Calculated properties

We ran HISS+SOC on lanthanum nickel aluminum germanide (LaNiAl4Ge2) (space group R-3m) (-2% biaxial strain in the (0001) plane) and found that its calculated Eg is 0.0 eV.
As measured, Pd2Si (P-62m) has a band gap of 0 eV (a metal, no gap). We ran HSE06 on Pd2Si (dipalladium silicide) (space group Fm-3m) and found that its calculated Eg is 0.0 eV.
When barium rhodium vanadium oxide (Ba2RhVO6) (space group Fm-3m) is calculated with HSE06, the calculated min. direct gap is 1.871 eV, the VRH shear modulus G is 96.45 GPa, the Young's modulus (Voigt–Reuss–Hill average) is 246.2 GPa, the elastic stiffness constant C11 is 293.1 GPa, the elastic stiffness constant C12 is 128.6 GPa and the elastic stiffness constant C44 is 107.3 GPa.
We ran PBEsol on intermetallic Y2MnCo2 (space group Immm) and found that its bulk elastic modulus is 97 GPa.
We ran r2SCAN on Sr2YLuAg2Se6 (space group Cm) and found that its average distance between Y and its 6 nearest neighbours is 2.880 angstrom and its average distance between Lu and its 6 nearest neighbours is 2.836 angstrom.
When FrRbK2OCl2 (space group I4mm) is calculated with r2SCAN+D3(BJ)-ATM, the mean atomic volume is 32 A^3/atom.
When ordered Mg0.5Cd0.5Cu (space group Fm-3m) is calculated with r2SCAN, the room-temperature resistivity is 4 uOhm cm.
When rhodium aluminum chloride (RhAlCl6) (space group C2) is calculated with r2SCAN+D3(BJ), the minimum optical phonon frequency ω_min at the Γ point (imaginary modes negative) is 122.8 cm⁻¹.
When beta-beryllia (+4.5% biaxial strain in the (110) plane, other dimensions held) is calculated with r2SCAN+D3(BJ), the energy relative to the unstrained structure is 46.04 meV per atom and the ⟨σ∥⟩ (tension positive) is 21.29 GPa.
When intermetallic NbRh3Al2 (space group P4/mmm) (on the lattice of NbRh3Ga2) is calculated with WC, the calculated Eg is 0.0 eV.
We ran r2SCAN on yttrium scandium aluminum germanide (Y3ScAl4Ge4) (space group Cm) and found that its theoretical density is 4.985 g/cm³, its mean NN distance is 2.743 angstrom, its lattice constant a is 8.006 angstrom, its b is 11.40 angstrom, its unit-cell edge length c is 5.555 angstrom and its ∠(a, c) of the conventional cell is 111.1 deg.
We ran LDA on KHI2 (space group C2/c) and found that its hole eff. mass (directional harmonic avg.) is 0.596 m0.
We ran LDA on BaAg2Si2 (space group I4/mmm) (+2% biaxial strain in the (110) plane) and found that its minimum optical phonon frequency ω_min at the Γ point (imaginary modes negative) is 66.81 cm⁻¹.
We ran LAK on AgAuAl2O4 (space group P-6m2) (1 + 1 superlattice) and found that its E_form is -2.2 eV/atom.
When Ru2O3 (space group R-3c) is calculated with LDA, the electronic DOS in a window of about ±0.2 eV centered on the Fermi energy is 0.668 states/eV per atom.
When Pb5Se4Te (space group R-3m) is calculated with LDA (remark: doubtful), the me* is 0.12 m0.
When TiPtAl (space group P63/mmc) (+2.4% uniaxial strain along [11-20]) is calculated with r2SCAN+SOC, the calculated Eg is 0.0 eV.
When ZrTe2 (zirconium(IV) telluride) (space group R-3m) (+1.2% uniaxial strain along [11-20]) is calculated with r2SCAN+D3(BJ), the mean atomic volume is 32 A^3/atom.
When barium copper arsenide (BaCu4As2) (space group Cmmm) (at 20 GPa) is calculated with LDA, the electronic DOS in a window of about ±0.2 eV centered on the Fermi energy is 0.326 states/eV per atom.
We ran HSE06 on intermetallic Ta2Li (space group P21/m) and found that its electronic DOS in a window of about ±0.2 eV centered on the Fermi energy is 0.816 states/eV per atom.
We ran HSE06 on K2AcLaSe4 (space group P2/m) (remark: doubtful: it includes the strain energy of another functional's geometry) and found that its E_form is -2.0 eV/atom.
When BeZnTe2 (space group Pmn21) (-1.2% uniaxial strain along [001]) is calculated with PBEsol, the ε(0) is 10.
When ScAlWO6 (space group P312) is calculated with LAK, the me* is 1.31 m0.
When FrAuSe (space group Cmcm) is calculated with r2SCAN (remark: without LO-TO splitting), the highest Γ-point phonon frequency is 240 cm⁻¹.
We ran r2SCAN+SOC on scandium zirconium silicide (ScZrSi4) (space group F-43m) and found that its electronic DOS in a window of about ±0.2 eV centered on the Fermi energy is 0.665 states/eV per atom.
When Cd4Hg2S3TeSe2 (space group Cm) is calculated with PBEsol (remark: without LO-TO splitting), the highest Γ-point phonon frequency is 280 cm⁻¹.
When LaInSe2 (space group Pmn21) is calculated with HSE06, the transverse wave speed cT in a polycrystalline solid is 2.193 km/s and the ΘD (elastic) is 242.1 K.
We ran PBEsol on hafnium nickel phosphide (HfNiP) (space group P-6m2) (+1.2% biaxial strain in the (0001) plane) and found that its minimum optical phonon frequency ω_min at the Γ point (imaginary modes negative) is 134.3 cm⁻¹.
We ran CHGNet 0.3.0 (machine-learned potential) on intermetallic TaNb2Cr2Mo (space group Cmmm) and found that its minimum optical phonon frequency ω_min at the Γ point (imaginary modes negative) is 37.25 cm⁻¹.
When Pd2Cd3 (space group P-3m1) is calculated with PBEsol (remark: without LO-TO splitting), the highest Γ-point phonon frequency is 185 cm⁻¹.
We ran r2SCAN0 on H2SeCl (space group P1) (at 8 GPa) and found that its calculated min. direct gap is 4.091 eV.
We ran optB88-vdW on intermetallic Mg5Au (space group P4/mmm) (on the lattice of Mg5Ni) and found that its electronic DOS in a window of about ±0.2 eV centered on the Fermi energy is 0.364 states/eV per atom.